DFT results

monoclinic HfO2 in P2_1/c, bromine substitutional on oxygen, charge 0, spin 1/2, on the O site with 3 Hf at a mean 2.08 Å, about C1 symmetry, nucleus: Hf with 7 O at 2.05 to 2.26 Å, 5.48 Å from the atom with the most spin / r2SCAN on HSE06 geometries (remark: hardly checked against measurements for such a metal; the orbital term is left out, and may be large; the isotropic part lacks core polarization) / isotropic hyperfine coupling constant of ¹⁷⁷Hf 11.4 MHz / dipolar ¹⁷⁷Hf hyperfine coupling constant T (A∥ = a_iso + 2T) -0.28 MHz
HfSiO4 in I41/amd, Co on Hf's site, charge -3, spin 1, about C2v symmetry, nucleus: Hf with 8 O at 2.00 to 2.36 Å, 3.4 Å from the atom with the most spin, mean of 2 alike / DD-PBE0 on HSE06 geometries (remark: hardly checked against measurements for such a metal; the isotropic part lacks core polarization) / isotropic hyperfine coupling constant of ¹⁷⁷Hf -0.92 MHz / dipolar ¹⁷⁷Hf hyperfine coupling constant T (A∥ = a_iso + 2T) 0.13 MHz